Computed values

Task: estimate the harmonic transition-state theory on RPBE//rev-vdW-DF2 result for the reaction CH3C(CH2)CH3* → CH3C(CH2)CH2* + H* on Al/Cu-terminated θ-CuAl2(101) (remark: the surface itself rearranges).
Answer: log10 of the backward rate constant in s⁻¹ (300 °C, per site at unit coverages) 9.6

Task: estimate the harmonic transition-state theory on RPBE//rev-vdW-DF2 result for HCOOH(ads) → CHOH(ads) + O(ads) on Ru(0001) at a PF3 precoverage of 2.9 nm⁻² (1.02 nm² cell) (remark: an adsorbed state may be short-lived).
Answer: log10 of the backward rate constant in s⁻¹ (300 °C, per site at unit coverages) 4.2

Task: estimate the harmonic transition-state theory on rev-vdW-DF2 result for SiHI2* dissociation into SiI2* and H* on Si-terminated Mo3Si(110) with 5.9 preadsorbed O atoms per nm² (1.35 nm² cell) (remark: this method missed its lab check on clean surfaces' barriers; the layer rearranges into a higher form than its reference, and a lower one may exist; an adsorbed state may be short-lived).
Answer: log10 of the backward rate constant in s⁻¹ (300 °C, per site at unit coverages) 9.1

Q: What does harmonic transition-state theory on RPBE//rev-vdW-DF2 give for the breakup of surface-bound Rh(PF3) into surface-bound Rh and PF3 fragments on (111)-oriented rhodium predosed with phosphorus to a surface density of 6.0 atoms/nm² (1.01 nm² cell) (remark: the surface itself rearranges; the barrier may be too high, as the path starts above the reactants' lowest state)?
A: The log10 of the backward rate constant in s⁻¹ (300 °C, per site at unit coverages) is 4.6.

Task: estimate the harmonic transition-state theory on rev-vdW-DF2 result for the reaction Al(CH3CH(CH2)CH3)2* → Al(CH3CH(CH2)CH3)* + CH3CH(CH2)CH3* on Al-terminated D023-ZrAl3(110) (remark: this method missed its lab check on barriers; no saddle, as the path falls straight to the products).
Answer: log10 of the backward rate constant in s⁻¹ (300 °C, per site at unit coverages) 11.6

Task: estimate the harmonic transition-state theory on r2SCAN+rVV10//rev-vdW-DF2 result for the reaction SiH2Cl2* → SiH2Cl* + Cl* on Si-terminated tetragonal WSi2(112) precovered with 6.4 Br per nm² (1.24 nm² cell) (remark: the same calculation in rev-vdW-DF2 missed its lab check on clean surfaces' barriers; the surface itself rearranges; the layer rearranges into a higher form than its reference, and a lower one may exist; the layer has a lower arrangement that the search missed).
Answer: log10 of the backward rate constant in s⁻¹ (300 °C, per site at unit coverages) -5.6

Q: What does harmonic transition-state theory on RPBE//rev-vdW-DF2 give for the elementary step CH3CH(CH3)CH3* + * → CH3CH(CH2)CH3* + H* on Ni2Al3(10-11) with Al termination?
A: The log10 of the backward rate constant in s⁻¹ (300 °C, per site at unit coverages) is 0.1 and the log10 of the reaction probability per collision from the gas (300 °C) is -14.7.

Task: estimate the harmonic transition-state theory on r2SCAN+rVV10//rev-vdW-DF2 result for SiH3Cl* → SiH2Cl* + H* on I-precovered, Si-terminated tetragonal MoSi2(112) (5.6 I/nm²) (1.24 nm² cell) (remark: the same calculation in rev-vdW-DF2 missed its lab check on clean surfaces' barriers; the surface itself rearranges; the layer rearranges into a higher form than its reference, and a lower one may exist; an adsorbed state may be short-lived; the search may have missed a lower arrangement of the layer).
Answer: log10 of the backward rate constant in s⁻¹ (300 °C, per site at unit coverages) 2.7

Task: estimate the harmonic transition-state theory on optB88-vdW//rev-vdW-DF2 result for the elementary step Ru(cyclo[CCHCHCHCH])* → Ru* + cyclo[CCHCHCHCH]* over RuAl(110) with mixed Al/Ru termination (remark: the same calculation in rev-vdW-DF2 missed its lab check on barriers; no saddle, and the path may rise further).
Answer: log10 of the backward rate constant in s⁻¹ (300 °C, per site at unit coverages) 7.6

Task: estimate the harmonic transition-state theory on optB88-vdW//rev-vdW-DF2 result for the reaction Mo(CH2CHCH2)Cp(CO)2* → Mo(CH2CHCH2)Cp(CO)* + CO* on Mo(111) (remark: the same calculation in rev-vdW-DF2 missed its lab check on barriers; an adsorbate's ring lies on the surface, and has nearly left its metal).
Answer: log10 of the backward rate constant in s⁻¹ (300 °C, per site at unit coverages) 4.5

Task: estimate the harmonic transition-state theory on RPBE//rev-vdW-DF2 result for the decomposition of surface-bound SiH2F to surface-bound SiHF and hydrogen adatom on Ir(100) (remark: no saddle, as the path falls straight to the products; a reactant or product has no intact minimum).
Answer: log10 of the backward rate constant in s⁻¹ (300 °C, per site at unit coverages) 1.8

Task: estimate the harmonic transition-state theory on optB88-vdW//rev-vdW-DF2 result for the reaction Hf(NH3)CpCl3* → Hf(NH3)CpCl2* + Cl* on Hf/N-terminated HfN(100) (remark: the same calculation in rev-vdW-DF2 missed its lab check on barriers).
Answer: log10 of the backward rate constant in s⁻¹ (300 °C, per site at unit coverages) 12.8

Q: What does harmonic transition-state theory on rev-vdW-DF2 give for the reaction SiH2I2* → SiH2I* + I* on Si/Ti-terminated Ti5Si3(0001) (remark: this method missed its lab check on barriers; the program warned about an electronic state; it probably has a faster way to split)?
A: The log10 of the backward rate constant in s⁻¹ (300 °C, per site at unit coverages) is -5.4 and the log10 of the reaction probability per collision from the gas (300 °C) is 0.0.

Task: estimate the harmonic transition-state theory on optB88-vdW//rev-vdW-DF2 result for the Si3H8* → SiH3SiH2SiH2* + H* step on NiSi(111) with Ni/Si termination and a dmap precoverage of 1.9 nm⁻² (1.54 nm² cell, dmap: 1-dimethylamino-2-propoxide) (remark: the same calculation in rev-vdW-DF2 missed its lab check on clean surfaces' barriers; the layer rearranges into a lower form than its reference; the layer has a lower arrangement that the search missed; getting through the layer probably has a higher barrier; no saddle, as the path falls straight to the products).
Answer: log10 of the backward rate constant in s⁻¹ (300 °C, per site at unit coverages) -0.6